transition-state theory on optB88-vdW//r²SCAN+rVV10 gives the reaction [C6H6N]* + AlHMe2 → Me* + [C6H6N]AlHMe* (AlHMe2 = hydridodimethylaluminium) at a full inhibitor layer of aniline (bound by aniline → C6H6N* + ½ H2; 4.5 per nm²), less one molecule per cell, on bare TiN(100) slab (supercell area 1.78 nm², p_gas = 10 Pa) (remark: not checked against measurements; a lower path may exist; from a constrained structure, not a true saddle; in the adsorbed product the ligand only bridges to the surface; its electronic state is in doubt; the top may be a constrained point on the way into the layer; the top of the way in, as none of the reaction's own was located; with estimated vibrations) a log k_b (base 10, backward reaction, s⁻¹) at 250 °C of 6.4.
transition-state theory on optB88-vdW//r²SCAN+rVV10 predicts that the reaction MoO2Cl2 → MoO2Cl* + Cl* at a full inhibitor layer of butanethiol (bound by BuSH + OH* → C4H9S* + H2O; 3.8 per nm²), less one molecule per cell, on (1̄11) facet of monoclinic HfO₂ bearing 2.3 terminal and 2.3 bridging hydroxyl (OH) groups per square nanometer (supercell area 1.31 nm², p_gas = 10 Pa) (remark: not checked against measurements; in the adsorbed product the ligand only bridges to the surface; the product can fall back, so it assumes a further step that takes 1 s; with estimated vibrations) has a log10 of net reaction events per site per second at 250 °C, disregarding competing reactions of -1.4, a log10 of net reaction events per site per second at 400 °C, disregarding competing reactions of -1.5 and a log10 of net reaction events per site per second at 550 °C, disregarding competing reactions of -3.5.
ωB97M-V//r²SCAN+rVV10 predicts that the reaction Co(CO)3(NO) → Co(CO)2(NO)* + CO at a full inhibitor layer of (dimethylamino)trimethylsilane (bound by SiMe3(NMe2) + H* → SiC3H9* + C2H7N; 0.7 per nm²) on methylated amorphous SiO2 (a model of SiOCH), with 2.8 Si-CH3 and 1.4 OH per nm² (1.45 nm² cell) (remark: not checked against measurements; from a constrained structure, not a true saddle; its electronic state is in doubt; one patch of a glass that a learned potential made; the slab may have a lower form) has an E_TS − E(separated reactants) of 0.50 eV, an E_a from the adsorbed state of 1.08 eV and an E_TS(inhibited) − E_TS(uninhibited), each at its best site of -0.27 eV.
optB88-vdW//r²SCAN+rVV10 gives MoCl5 adsorbed on a full inhibitor layer of imidazole (bound by imidazole → C3H3N2* + ½ H2; 6.1 per nm²), less one molecule per cell, on bare W(110) (1.48 nm² cell) (remark: not checked against measurements; the adsorbed precursor is ionized, so this holds only at about one per cell; the inhibitors move aside, over an unknown barrier) an E_ads of the molecule (negative = bound) of -3.61 eV.